Calculated properties

We ran DFT (r2SCAN) on Y6SeO12 (#148) and found that its ΔHf is -3.24 eV atom⁻¹.